With rev-vdW-DF2, we obtain for the band of the bend of GeH bonded to three Si (2 modes per cell) at the reacting site after the step SiH4(g) → SiH3* + H* (at neighbouring atoms of two dimers in one row (bare Ge and bare Ge)) on clean, 2×1-reconstructed (001) face of silicon (2.4 nm² cell) (remark: not checked against measurements; the product may have lower forms) an I_IR per cell (E ⊥ surface) of 0.1 km/mol.
With DFT (PBEsol), we obtain for the band of the symmetric Si-C stretch of CH3 bonded to Si (mixed with the rock of CH3 bonded to Si; motion of the slab's own bonds; one mode per cell) on amorphous SiO2 with 4.1 Si-CH3 per nm² (1.5 nm² cell) (remark: not checked against measurements; one small patch, and a learned potential made the glass; less sure, as it couples to atoms that were held; rough, from few k-points) a total in-plane IR intensity per cell (both components added) of 13 km/mol.